{"compound": "monoclinic CdSO4·H2O", "space_group": "P2_1/c, no. 14", "experimental value": "formation enthalpy = -1240 kJ/mol for CdSO4(H2O) (monoclinic, 298 K)", "method": "r2SCAN+rVV10", "formation energy [eV per atom]": -1.4}
{"compound": "tetragonal Au4Si", "space_group": "I-42m, no. 121", "method": "DFT (r2SCAN)", "formation energy [eV per atom]": 0.0}
{"compound": "monoclinic AgP8I", "space_group": "Pc, no. 7", "method": "DFT (r2SCAN)", "formation energy [eV per atom]": 0.0}
{"compound": "RuP", "space_group": "Pnma", "method": "DFT (r2SCAN)", "formation energy [eV per atom]": -0.6}